Relaxed structures from a DFT study of N on O's site next to Zr on Hf's site in HfO2 (P21/c); on the O site with 4 Hf at 2.14 to 2.25 Å

They can include metastable forms, forms that only their symmetry keeps from distorting, and reference structures, such as a clean host or a free molecule. Many lattices were held, and may come from another functional. Learned potentials proposed many of the starting structures, and made any amorphous part.

A supercell with the defect (47 Hf, 1 N, 95 O and 1 Zr atoms, charge -1), relaxed in r2SCAN:
144
Lattice="-4.2489 10.3633 -5.2169 4.2489 10.3633 5.2169 11.0918 -5.1816 -5.2374" pbc="T T T"
Hf 7.715 5.369 -8.97
O 6.157 6.51 -7.958
O 6.648 3.852 -7.7
O 6.656 9.023 -7.735
O 8.485 0.874 -7.04
O 8.482 6.047 -7.026
O 3.363 6.053 -7.031
O 8.478 11.226 -7.046
Hf 5.086 4.965 -6.755
Hf 5.085 10.144 -6.756
Hf 7.299 2.373 -6.323
Hf 7.309 7.544 -6.33
Hf 2.187 7.554 -6.313
O 9.014 -1.706 -6.034
O 3.904 3.467 -6.028
O 9.022 3.458 -6.039
O -1.181 8.626 -6.04
O 3.909 8.64 -6.037
O 9.024 8.639 -6.04
O 10.84 -3.854 -5.353
O 10.844 1.264 -5.352
O 5.731 1.26 -5.344
O 0.628 6.434 -5.335
O 5.735 6.439 -5.344
O 10.851 6.433 -5.346
O 0.62 11.616 -5.336
O 5.711 11.617 -5.344
O 10.84 11.58 -5.341
O 6.219 3.925 -5.108
O 1.118 9.106 -5.11
O 6.226 9.109 -5.125
O 8.046 1.721 -4.425
O 2.94 6.901 -4.42
O 8.044 6.903 -4.423
O -2.169 12.072 -4.429
O 2.929 12.086 -4.417
O 8.043 12.065 -4.446
Hf 9.799 13.197 -4.171
Hf 9.774 -2.376 -4.148
Hf 4.653 2.809 -4.139
Hf 9.767 2.808 -4.149
Hf -0.463 7.988 -4.137
Hf 4.66 7.99 -4.146
Hf 9.77 7.983 -4.147
Hf -0.466 13.166 -4.135
Hf 4.651 13.171 -4.14
Hf 6.871 0.217 -3.708
Hf 11.987 0.219 -3.718
Hf 1.758 5.398 -3.701
Hf 6.869 5.398 -3.708
Hf 11.995 5.391 -3.701
Hf 1.754 10.577 -3.7
Hf 6.878 10.585 -3.717
Hf 11.985 10.58 -3.72
Hf 6.872 15.758 -3.706
O 8.587 -0.867 -3.428
O 3.476 4.311 -3.419
O 8.582 4.308 -3.43
O -1.622 9.495 -3.415
O 3.479 9.494 -3.429
O 8.592 9.488 -3.429
O 3.472 14.676 -3.426
O 8.578 14.669 -3.419
O 5.304 1.337 -2.731
O 10.41 1.327 -2.743
O 0.192 6.517 -2.724
O 5.301 6.515 -2.732
O 10.406 6.512 -2.738
O 0.191 11.697 -2.722
O 5.304 11.697 -2.734
O 10.426 11.698 -2.736
O 5.299 16.881 -2.732
O 5.794 -1.335 -2.507
O 5.788 3.849 -2.5
O 10.888 3.842 -2.516
O 0.68 3.855 -2.499
O 0.685 9.03 -2.499
O 5.792 9.024 -2.516
O 10.905 9.026 -2.514
O 0.674 14.208 -2.496
O 5.783 14.212 -2.505
O 2.511 0.871 -1.818
O 7.612 0.869 -1.811
O 7.615 6.05 -1.814
O 2.506 6.056 -1.81
O 12.715 6.056 -1.818
O 2.506 11.232 -1.811
O 7.618 11.236 -1.818
O 2.494 16.405 -1.806
Hf 4.221 -0.22 -1.531
Hf -0.892 4.966 -1.521
Hf 4.224 4.967 -1.524
Hf 9.335 4.964 -1.536
Hf -0.9 10.148 -1.525
Hf 4.227 10.146 -1.537
Hf 9.339 10.151 -1.542
Hf -0.889 15.325 -1.52
Hf 4.203 15.337 -1.53
Hf 1.329 2.375 -1.094
Hf 6.434 2.375 -1.093
Hf 11.543 2.363 -1.1
Hf 1.323 7.559 -1.091
Hf 6.44 7.558 -1.1
Hf 11.555 7.553 -1.103
Hf 1.324 12.732 -1.086
Hf 6.438 12.742 -1.1
Hf 1.287 17.971 -1.061
O 3.047 3.466 -0.812
O 8.152 3.461 -0.819
O 13.207 3.47 -0.828
O 3.045 8.645 -0.817
O 8.161 8.642 -0.823
O 3.046 13.816 -0.81
O 4.872 6.44 -0.119
O 9.981 6.439 -0.127
O 4.872 11.618 -0.126
O 0.248 3.942 0.108
O 5.356 3.926 0.111
O 10.458 3.926 0.101
O 0.245 9.104 0.114
O 5.364 9.11 0.081
O 10.468 9.113 0.099
O 0.252 14.269 0.116
O 5.358 14.286 0.109
N 0.242 19.47 0.09
O 2.073 6.895 0.794
O 7.183 6.907 0.796
O 12.293 6.907 0.796
O 2.079 12.071 0.802
O 7.186 12.087 0.79
O 2.09 17.243 0.805
Hf 3.794 7.991 1.076
Hf 8.905 7.989 1.074
Hf 3.794 13.168 1.085
Hf 6.003 5.408 1.534
Hf 6.008 10.577 1.506
O 2.608 4.304 1.799
O 2.602 9.467 1.8
O 7.738 9.502 1.783
O 2.61 14.662 1.808
O 4.419 6.521 2.499
O 4.461 11.708 2.482
O 4.956 9.022 2.654
Zr 3.39 10.123 3.732
